crystal & case & functional & remark & ε(+2/+1) − E$_{VBM}$, Si [eV] \\
\hline
regular Si-Si bond with added H and OH near the interface of nitrided SiO2 on Si(001) & 1.2 Å into the Si from interface 1 & r2SCAN & one site in one model; a metastable level in HSE06; a lower structure may be missing; includes a wider rearrangement of the stack; the same calculation in HSE06 missed its lab check & 0.71 \\